CH2 on an otherwise clean Cu(111) surface, undissociated, 1.14 molecules/nm² | r2SCAN+rVV10 | slab deformation energy 0.07 eV | adsorbate deformation energy 0.38 eV | interaction energy between the distorted adsorbate and distorted surface -3.69 eV | non-local van der Waals contribution to the adsorption energy -0.16 eV | ΔZPE_ads 0.12 eV | highest harmonic wavenumber of the adsorbate 3027 cm^-1
native oxide of tungsten, modeled as amorphous WO3 with 4.1 OH per nm², reaction C2H3O2* + H* → AcOH at a full inhibitor layer of acetic acid (bound by AcOH + OH* → C2H3O2* + H2O; 3.4 per nm²), A = 1.46 nm² per cell | transition-state theory on rev-vdW-DF2//r2SCAN+rVV10 (remark: r2SCAN+rVV10 missed its lab check on layers' densities and losses; a higher saddle may lie on the way; one patch of a glass that a learned potential made; the loss may only thin the layer) | log10 of the site-normalised net rate (s⁻¹) at 150 °C, parallel reactions not considered 2.8 | log10 of the site-normalised net rate (s⁻¹) at 250 °C, parallel reactions not considered 5.4 | log10 of the site-normalised net rate (s⁻¹) at 350 °C, parallel reactions not considered 6.7 | log10 of the site-normalised net rate (s⁻¹) at 450 °C, parallel reactions not considered 7.5